| Formula | Symmetry | System | experimental value | Theory | Remark | Computed smallest direct gap [eV] |
|---|---|---|---|---|---|---|
| AcHO2 | P21/m | - | - | HSE06 hybrid DFT | - | 4.908 |
| MgPb2S2Se | P-3m1 | - | - | r2SCAN meta-GGA | - | 1.232 |
| LaBiO2Se | P21/m | - | - | HSEsol+SOC | - | 2.769 |
| TlBr | P63/mmc | (11-20) surface, 11.2 Å film | bulk TlBr (Pm-3m): smallest direct gap = 3.02 eV | r2SCAN+rVV10+SOC | - | 2.110 |
| SrCoO6At | P312 | - | - | SCAN | - | 1.551 |
| Ba2Pd6SiAs(10-10) surface | R-3m | 7.7 Å thick film | - | HSE06 hybrid DFT | - | 0.326 |
| ilmenite-type ZnGeO3 | R-3 | (10-11) surface, 4.1 Å film | - | DFT (PBEsol) | - | 2.364 |
| Lu2Zr2O7 | C2/m | (110) surface, 16.3 Å film | - | HSE06 hybrid DFT | - | 5.007 |
| ordered Sn0.5Ge0.5(10-10) surface | P63mc | 11.2 Å film with H-terminated surfaces | - | HSE06 hybrid DFT | - | 0.935 |
| BaMgO2(100) surface | P4/nmm | 11.8 Å thick film | - | r2SCAN+D4 | - | 3.449 |
| YbAl2Ge2(0001) surface | P-3m1 | 6.7 Å thick film | - | HSE06 hybrid DFT | doubtful | 1.300 |
| vacancy-ordered double perovskite rubidium hexaiodopalladate | - | - | - | r2SCAN meta-GGA | doubtful: the gap is so narrow that the bands may be crossed or inverted | 0.079 |